Simulation summary

Crystal & Symmetry & Case & Method & Remark & Density of states N(E) averaged over approximately E$_{F}$ ± 0.4 eV [states/eV per atom] \\
\hline
Pt7ZnSi2 & I4/mmm & Ag substituting for Pt (11-fold site), 1 in 21 & GGA-PBEsol & doubtful: it relaxed to a cell whose proportions differ from the given one's by over 8% & 0.377 \\
HfVGa & Imma & - & r2SCAN-L & - & 0.928 \\